crystal; space group; case; method; remark; result
ScInN2; #123; -; LDA; doubtful; mean electron mass 0.23 electron masses
Cu5Co3; #187; at a pressure of 8 GPa; GGA-PBE; -; change in volume -5.146 %